DFT results

Compound, Symmetry, Theory, Result
W₅NiIr₄, "P4/mmm, #123", r2SCAN, plasma frequency 6.11 eV; rms Fermi velocity 6.25 ×10⁵ m/s; resistivity times mean free path 9.26 ×10⁻¹⁶ Ω m²; lowest plasma frequency 4.20 eV; highest plasma frequency 6.86 eV; resistivity times mean free path along best axis 7.37 ×10⁻¹⁶ Ω m²
TiNi₁₂, "I4/mmm, #139", r2SCAN, plasma frequency 3.73 eV; rms Fermi velocity 2.19 ×10⁵ m/s; resistivity times mean free path 9.86 ×10⁻¹⁶ Ω m²; lowest plasma frequency 3.56 eV; highest plasma frequency 4.05 eV; resistivity times mean free path along best axis 8.19 ×10⁻¹⁶ Ω m²
ThCu2Si2, I4/mmm, r2SCAN, plasma frequency 3.68 eV; rms Fermi velocity 5.66 ×10⁵ m/s; resistivity times mean free path 22.1 ×10⁻¹⁶ Ω m²; lowest plasma frequency 3.02 eV; highest plasma frequency 3.97 eV; resistivity times mean free path along best axis 19.9 ×10⁻¹⁶ Ω m²
YZnGe₂, "I4/mmm, #139", r2SCAN, plasma frequency 4.51 eV; rms Fermi velocity 7.21 ×10⁵ m/s; resistivity times mean free path 19.1 ×10⁻¹⁶ Ω m²; lowest plasma frequency 3.59 eV; highest plasma frequency 4.91 eV; resistivity times mean free path along best axis 17.2 ×10⁻¹⁶ Ω m²
YFeRuB2, I-4m2, r2SCAN, plasma frequency 4.11 eV; rms Fermi velocity 4.15 ×10⁵ m/s; resistivity times mean free path 14.1 ×10⁻¹⁶ Ω m²; lowest plasma frequency 4.01 eV; highest plasma frequency 4.16 eV; resistivity times mean free path along best axis 13.0 ×10⁻¹⁶ Ω m²
U₂Co₂Sn, "P4/mbm, #127", r2SCAN, plasma frequency 2.91 eV; rms Fermi velocity 2.47 ×10⁵ m/s; resistivity times mean free path 16.4 ×10⁻¹⁶ Ω m²; lowest plasma frequency 2.77 eV; highest plasma frequency 3.16 eV; resistivity times mean free path along best axis 14.2 ×10⁻¹⁶ Ω m²
Fe₂Pt₃Au, "P4/mmm, #123", r2SCAN, plasma frequency 6.67 eV; rms Fermi velocity 6.20 ×10⁵ m/s; resistivity times mean free path 8.16 ×10⁻¹⁶ Ω m²; lowest plasma frequency 5.78 eV; highest plasma frequency 7.07 eV; resistivity times mean free path along best axis 6.77 ×10⁻¹⁶ Ω m²
Mg2PtGa6, C2/m, r2SCAN, plasma frequency 5.96 eV; rms Fermi velocity 8.60 ×10⁵ m/s; resistivity times mean free path 12.5 ×10⁻¹⁶ Ω m²; lowest plasma frequency 5.23 eV; highest plasma frequency 6.37 eV; resistivity times mean free path along best axis 11.2 ×10⁻¹⁶ Ω m²
PtCu2Au2, Cmmm, r2SCAN, plasma frequency 7.07 eV; rms Fermi velocity 9.42 ×10⁵ m/s; resistivity times mean free path 9.48 ×10⁻¹⁶ Ω m²; lowest plasma frequency 6.95 eV; highest plasma frequency 7.16 eV; resistivity times mean free path along best axis 8.95 ×10⁻¹⁶ Ω m²
La₈Ge₅Se, "I4̄, #82", r2SCAN, plasma frequency 1.55 eV; rms Fermi velocity 1.99 ×10⁵ m/s; resistivity times mean free path 44.9 ×10⁻¹⁶ Ω m²; lowest plasma frequency 1.52 eV; highest plasma frequency 1.61 eV; resistivity times mean free path along best axis 41.8 ×10⁻¹⁶ Ω m²
Y₂CO, "C2/c, #15", r2SCAN, plasma frequency 0.84 eV; rms Fermi velocity 3.04 ×10⁵ m/s; resistivity times mean free path 245 ×10⁻¹⁶ Ω m²; lowest plasma frequency 0.70 eV; highest plasma frequency 0.95 eV; resistivity times mean free path along best axis 213 ×10⁻¹⁶ Ω m²
Lu₅Pb₃, "P6₃/mcm, #193", r2SCAN, plasma frequency 1.75 eV; rms Fermi velocity 2.50 ×10⁵ m/s; resistivity times mean free path 45.1 ×10⁻¹⁶ Ω m²; lowest plasma frequency 1.54 eV; highest plasma frequency 2.10 eV; resistivity times mean free path along best axis 31.1 ×10⁻¹⁶ Ω m²
TiNiCu, "Pnma, #62", r2SCAN, plasma frequency 3.81 eV; rms Fermi velocity 4.23 ×10⁵ m/s; resistivity times mean free path 15.1 ×10⁻¹⁶ Ω m²; lowest plasma frequency 3.16 eV; highest plasma frequency 4.16 eV; resistivity times mean free path along best axis 12.7 ×10⁻¹⁶ Ω m²
Sc₃Pd₄Si₄, "Immm, #71", r2SCAN, plasma frequency 2.94 eV; rms Fermi velocity 3.36 ×10⁵ m/s; resistivity times mean free path 21.8 ×10⁻¹⁶ Ω m²; lowest plasma frequency 2.27 eV; highest plasma frequency 3.43 eV; resistivity times mean free path along best axis 17.8 ×10⁻¹⁶ Ω m²
Sr₃Rh₄Ga₄, "I4̄3m, #217", r2SCAN, plasma frequency 2.26 eV; rms Fermi velocity 3.11 ×10⁵ m/s; resistivity times mean free path 32.8 ×10⁻¹⁶ Ω m²
Mg₂HfTaN₄, "P2/m, #10", r2SCAN, plasma frequency 4.28 eV; rms Fermi velocity 6.18 ×10⁵ m/s; resistivity times mean free path 17.1 ×10⁻¹⁶ Ω m²; lowest plasma frequency 3.06 eV; highest plasma frequency 5.18 eV; resistivity times mean free path along best axis 11.9 ×10⁻¹⁶ Ω m²